{"formula": "CsCl-type RhIn", "sg": "Pm-3m", "case": "-3% biaxial strain in the (001) plane", "xc": "r²SCAN", "remark": "without LO-TO splitting", "highest Γ-point phonon frequency [cm⁻¹]": 186}
{"formula": "calcium hexafluorotitanate (CaTiF6)", "sg": "Fm-3m", "xc": "r2SCAN+D3(BJ)-ATM", "remark": "without LO-TO splitting", "highest Γ-point phonon frequency [cm⁻¹]": 659}
{"formula": "CaSnO3", "sg": "R-3", "case": "-1% biaxial strain in the (0001) plane", "xc": "PBEsol", "remark": "without LO-TO splitting", "highest Γ-point phonon frequency [cm⁻¹]": 611}
{"formula": "MgAs2O6", "sg": "P-31m", "case": "-2.4% uniaxial strain along [11-20], other dimensions held", "xc": "SevenNet-l3i5 (machine-learned potential)", "remark": "without LO-TO splitting", "highest Γ-point phonon frequency [cm⁻¹]": 717}
{"formula": "Lu4Au3Li", "sg": "P4/mmm", "xc": "HSE12s", "remark": "without LO-TO splitting", "highest Γ-point phonon frequency [cm⁻¹]": 337}
{"formula": "In3Al2P2As3", "sg": "R3m", "case": "constrained to the In3Ga2P2As3 lattice", "xc": "r²SCAN", "remark": "without LO-TO splitting", "highest Γ-point phonon frequency [cm⁻¹]": 433}
{"formula": "ZrGa2", "sg": "P6/mmm", "xc": "SOGGA", "remark": "without LO-TO splitting", "highest Γ-point phonon frequency [cm⁻¹]": 303}
{"formula": "L12 Au3Cu", "case": "applied [110]–[001] shear of +3.6%", "xc": "PBEsol", "remark": "without LO-TO splitting", "highest Γ-point phonon frequency [cm⁻¹]": 174}
{"formula": "Nb6Cu3Ag", "sg": "Amm2", "xc": "r²SCAN", "remark": "without LO-TO splitting", "highest Γ-point phonon frequency [cm⁻¹]": 250}
{"formula": "Zr3Ti3CuSe2", "sg": "P-62m", "xc": "SevenNet-0 (machine-learned potential)", "remark": "without LO-TO splitting", "highest Γ-point phonon frequency [cm⁻¹]": 211}
{"formula": "Al4As3Sb", "sg": "Amm2", "xc": "r²SCAN", "remark": "without LO-TO splitting", "highest Γ-point phonon frequency [cm⁻¹]": 381}
{"formula": "VPtGe", "sg": "P21/m", "xc": "r²SCAN", "remark": "without LO-TO splitting", "highest Γ-point phonon frequency [cm⁻¹]": 316}
{"formula": "CoGaGe", "sg": "F-43m", "xc": "vdW-DF3-opt2", "remark": "without LO-TO splitting", "highest Γ-point phonon frequency [cm⁻¹]": 218}
{"formula": "KTaSe2", "sg": "P-6m2", "xc": "r²SCAN", "remark": "without LO-TO splitting", "highest Γ-point phonon frequency [cm⁻¹]": 262}
{"formula": "CdGe4Te5", "sg": "I4/mmm", "case": "constrained to the CdSn4Te5 lattice", "xc": "r²SCAN", "remark": "without LO-TO splitting", "highest Γ-point phonon frequency [cm⁻¹]": 159}
{"formula": "Ni2AuGa", "sg": "Fm-3m", "xc": "r²SCAN", "remark": "without LO-TO splitting", "highest Γ-point phonon frequency [cm⁻¹]": 212}